* Ag5MgSbO6 (space group P-31c): r2SCAN energy above the hull (EAH) 0.0 meV/atom, cohesion energy 3.77 eV atom⁻¹, D_calc 7.49 g cm⁻³, formation energy per atom including spin-orbit coupling -1.024 eV atom⁻¹